First-principles data

AgMgO$_{6}$Se$_{2}$ [C2/m, No. 12], -1.2% uniaxial strain along [100]; r²SCAN; a: 8.236 Å; unit-cell parameter b: 5.450 Å; cell length c: 6.502 Å; mass density: 4.405 g/cm3; mean nearest-neighbour distance: 1.768 Å; minimum first-shell coordination distance d$_{min}$ of Mg: 2.017 Å
MgPb3S2Se2 [Pmm2]; vdW-DF2; ΔE$_{f}$: -0.83 eV per atom
GeSi$_{3}$Sn$_{6}$ [R3m, No. 160], at 3 GPa; HSE; calculated direct gap E$_{g}$,dir: 0.274 eV
PdNiSi4 [R-3m]; GGA-PBEsol; ΔE$_{f}$: -0.35 eV per atom